Computed values

## As2 Mn1 Rb1 Zn1 in Pnma, orthorhombic, (102) face
r²SCAN results
surface energy σ: 0.4 J/m2

## Cl6 K2 Pb1 Sn1 in P21/c, monoclinic, (010) face
r2SCAN+rVV10 results
surface energy σ: 0.2 J/m2

## Co3 Fe4 Ir1 in Im-3m, cubic, (321) face
r²SCAN results
surface energy σ: 2.7 J/m2

## Dy3 Gd1 Ni4 in Pm, monoclinic, (20-1) face
r²SCAN results
surface energy σ: 1.2 J/m2

## Ni13 Pd2 in P-1, triclinic, (-111) face
r²SCAN results
surface energy σ: 2.1 J/m2

## O32 Sn7 Sr16 W1 in P2/m, monoclinic, (100) face
r²SCAN results
surface energy σ: 0.9 J/m2

## Ca3 Lu8 O16 Sr1 in P-4m2, tetragonal, (001) face
r²SCAN results
remark: may be polar
surface energy σ: 1.7 J/m2

## Ir1 La1 O3 in Pnma, orthorhombic, (021) face
r²SCAN results
surface energy σ: 1.4 J/m2